[r²SCAN+SOC] Pd₄Au₄Bi (space group I4/mmm), (100)-oriented surface, thickness t = 8.7 Å: electron work function = 4.71 eV
[HSE06+D3(BJ)] MoSTe (space group Pnma): calculated largest energy gap near the Fermi level = 1.297 eV, calculated HOMO-LUMO gap = 1.297 eV
[TASK] ordered Sn₀.₅Ge₀.₅Te (space group R3m): calculated smallest valence-to-conduction band gap at the same k-point = 1.357 eV
[HSE] HP-bismuth sesquioxide: calculated largest energy gap near the Fermi level = 2.732 eV, calculated HOMO-LUMO gap = 2.732 eV [experiment: Bi2O3 (phase not stated): band gap = 2.8 eV (n-type)]
[PBEsol+DMFT] Nb₆MoSn (space group Pm3̄): maximum long-time d-shell magnetic moment in the paramagnetic phase = 0.112 μB, instantaneous d-shell moment (maximum over sites) = 1.790 μB
[GGA-PBEsol] MgZn₂Se₃ (space group I4̄m2), neutral point defect V_Se (next to 4 Zn), pure-element reservoirs, 30-atom supercell: defect formation energy = 3.64 eV
[GGA-PBEsol] FePt₃ (space group P6₃/mmc), neutral point defect Hᵢ, calculated in a cell of 24 atoms: DOS near EF (about ±0.4 eV) = 0.992 states/eV per atom, spin polarisation near the Fermi level = -26.69 %, total spin moment per cell = 25.75 μB, largest atomic spin magnetic moment = 3.197 μB
[PET-OMat-S (machine-learned potential)] Pd₂Au₃CuSn₆ (space group C2/m) (remark: without LO-TO splitting): highest optical phonon frequency at Γ = 198 cm^-1
[r²SCAN] InAl₅Sb₆ (space group Pm), neutral point defect V_Sb (site 5 of 6), pure-element reservoirs, 24-atom supercell: defect formation energy = 3.87 eV
[r²SCAN+rVV10] VSn2Se6 (space group P-31m): calculated bandgap energy = 0.00 eV
[mBEEF] BaFeRhP2 (space group I-4m2), neutral Ba vacancy, 25-atom cell: DOS near EF (about ±0.4 eV) = 0.345 states/eV per atom
[PET-OMAD-S (machine-learned potential)] ZrAuIn (space group P6₃mc), (112̄0)-oriented surface, thickness t = 6.9 Å: surface energy σ = 1.48 J/m²